Simulation summary

| crystal | symmetry | system | method | remark | result |
|---|---|---|---|---|---|
| chalcopyrite CdSnAs2 | I-42d | - | PBEsol+U+SOC | - | calculated energy gap between occupied and unoccupied states 0.034 eV |
| orthorhombic Hf1 O8 Sn3 | Immm | neutral vacant Sn site (Vac_Sn) (site 2 of 2), supercell of 24 atoms | HSE | - | calculated energy gap between occupied and unoccupied states 1.426 eV; net spin magnetisation per cell 4 μB; maximum spin magnetic moment on a single atom 1.021 μB |
| trigonal As4 Ga3 In3 P2 | P3m1 | - | vdW-DF3-opt2 | - | calculated energy gap between occupied and unoccupied states 0.000 eV |
| orthorhombic Al4 Ba1 S7 | Pmn21 | As-for-S substitution (As_S) (site 3 of 4), on 1 of 14 sublattice sites | GGA-PBEsol | - | calculated energy gap between occupied and unoccupied states 0.431 eV |
| BeTi | Pm-3m | Zr substituting for Ti, 1 in 32 | HSE | - | calculated energy gap between occupied and unoccupied states 0.000 eV |
| rhombohedral GeS (germanium monosulfide) | R3m | O-for-S substitution (O_S), on 1 of 16 sublattice sites | DFT-LDA | - | calculated energy gap between occupied and unoccupied states 0.020 eV |
| trigonal Cd3 Mg3 Se4 Te2 | P3m1 | neutral Mg on the Se site (Mg_Se) (site 2 of 4), supercell of 48 atoms | GGA-PBEsol | - | calculated energy gap between occupied and unoccupied states 0.000 eV |
| orthorhombic As1 B5 N3 P1 | Imm2 | Se-for-P substitution (Se_P), on 1 of 5 sublattice sites | GGA-PBEsol | - | calculated energy gap between occupied and unoccupied states 0.000 eV |
| rhombohedral Cd4 S4 Se3 Zn3 | R3m | neutral Zn self-interstitial (Zn_i), supercell of 42 atoms | HSE | - | calculated energy gap between occupied and unoccupied states 0.828 eV |
| RbGaBiH | P3m1 | neutral H vacancy, 36-atom cell | DFT-LDA | doubtful: the moment doesn't fit the electron count, so bands are partly filled on this k-mesh | calculated energy gap between occupied and unoccupied states 0.000 eV |
| triclinic Pb11 S8 Se8 Sn4 Tl1 | P-1 | - | GGA-PBEsol | - | calculated energy gap between occupied and unoccupied states 0.000 eV |
| orthorhombic Ca1 Co1 O1 S1 | Cmc21 | - | GGA-PBEsol | - | calculated energy gap between occupied and unoccupied states 0.038 eV; calculated maximum gap around the Fermi energy 0.334 eV |
| SnSi3 | P-4m2 | Ga substituting for Sn (site 2 of 2), 1 in 6 | HSE | - | calculated energy gap between occupied and unoccupied states 0.000 eV |
| orthorhombic Ge8 Si7 Sn1 | Amm2 | neutral vacant Ge site (Vac_Ge) (site 3 of 4), supercell of 32 atoms | DFT-LDA | - | calculated energy gap between occupied and unoccupied states 0.000 eV |
| trigonal Hf1 S2 Se2 Ti1 | P3m1 | As-for-S substitution (As_S) (site 2 of 4), on 1 of 12 sublattice sites | GAM | - | calculated energy gap between occupied and unoccupied states 0.000 eV |
| Cd3Hg3S4Se2 | P3m1 | As substituting for Se (next to 4 Cd), 1 in 6 | r²SCAN | doubtful: the moment doesn't fit the electron count, so bands are partly filled on this k-mesh | calculated energy gap between occupied and unoccupied states 0.000 eV |
| orthorhombic Ga2 Ge1 O5 | Pnnm | Fe-for-Ge substitution (Fe_Ge), on 1 of 4 sublattice sites | HSEsol | - | calculated energy gap between occupied and unoccupied states 1.825 eV; net spin magnetisation per cell 4 μB; maximum spin magnetic moment on a single atom 3.253 μB |
| rhombohedral Br6 Ga2 Pb1 | R3 | Sn-for-Ga substitution (Sn_Ga) (site 1 of 2), on 1 of 8 sublattice sites | DD-r2SCANH | - | calculated energy gap between occupied and unoccupied states 2.347 eV; net spin magnetisation per cell 1 μB; maximum spin magnetic moment on a single atom 0.304 μB |
| Sc2InAlN4 | P4/mmm | neutral In vacancy, 32-atom cell | HSE | doubtful: the run may have ended in a false, metastable or unconverged electronic or spin state | calculated energy gap between occupied and unoccupied states 0.000 eV |
| orthorhombic Ge8 Si1 Sn3 | Pmm2 | P-for-Sn substitution (P_Sn) (next to 2 Si and 2 Sn), on 1 of 12 sublattice sites | HSE | - | calculated energy gap between occupied and unoccupied states 0.000 eV |
| stannite Ag2CdGeSe4 | I-42m | Pb-for-Ag substitution (Pb_Ag), on 1 of 10 sublattice sites | GGA-PBEsol | - | calculated energy gap between occupied and unoccupied states 0.000 eV |
| Sr3V2O8 | R-3m | P substituting for O (5-fold site), 1 in 32 | GGA-PBEsol | - | calculated energy gap between occupied and unoccupied states 0.548 eV |
| In8PAs6Sb | Cm | neutral In vacancy (site 3 of 8), 32-atom cell | BEEF-vdW | - | calculated energy gap between occupied and unoccupied states 0.000 eV |
| Ag5InF8 | I-4 | neutral Ag vacancy (4-fold site), 28-atom cell | HSE | - | calculated energy gap between occupied and unoccupied states 2.178 eV; net spin magnetisation per cell 1 μB; maximum spin magnetic moment on a single atom 0.620 μB |
| monoclinic Br6 Fe1 Zr1 | C2/m | Te-for-Br substitution (Te_Br) (site 2 of 2), on 1 of 24 sublattice sites | HSE | - | calculated energy gap between occupied and unoccupied states 1.043 eV; net spin magnetisation per cell 1 μB |
| tetragonal Ag1 Al1 Mg2 Te4 | I-42m | Ti-for-Al substitution (Ti_Al), on 1 of 5 sublattice sites | HSE | - | calculated energy gap between occupied and unoccupied states 2.260 eV; net spin magnetisation per cell 1 μB; maximum spin magnetic moment on a single atom 0.976 μB |
| tetragonal Cu1 Ga1 Hg2 Te4 | I-4 | Mg-for-Cu substitution (Mg_Cu), on 1 of 5 sublattice sites | r2SCAN+D3(BJ)+SOC | - | calculated energy gap between occupied and unoccupied states 0.000 eV |
| rock-salt tin telluride | Fm-3m | Cr-for-Sn substitution (Cr_Sn), on 1 of 16 sublattice sites | HSE | doubtful: the moment doesn't fit the electron count, so bands are partly filled on this k-mesh | calculated energy gap between occupied and unoccupied states 0.000 eV; net spin magnetisation per cell 4.75 μB; maximum spin magnetic moment on a single atom 4.114 μB |
| In7GaAs4Sb4 | Pm | Te substituting for As (site 4 of 4), 1 in 8 | DFT-LDA | - | calculated energy gap between occupied and unoccupied states 0.000 eV |
| Si2 Te1 | - | Bi-for-Te substitution (Bi_Te) in a sheet, on 1 of 8 sublattice sites | GGA-PBEsol | - | calculated energy gap between occupied and unoccupied states 0.000 eV |
| tetragonal Bi2 Cd1 Li2 Mg1 | P-4m2 | - | DFT-LDA | - | calculated energy gap between occupied and unoccupied states 0.000 eV |
| tetragonal Pd1 S8 Ti4 | I-4m2 | neutral Pd on the Ti site (Pd_Ti), supercell of 26 atoms | r2SCAN+SOC | - | calculated energy gap between occupied and unoccupied states 0.000 eV |